La2Zn3Ga2 in C2/m by DFT (PBEsol) -> Debye temperature derived from elastic moduli 252.4 K
Sc₄Tl₃InSe₈ in R3̄m by DFT (PBEsol) -> Debye temperature derived from elastic moduli 239.7 K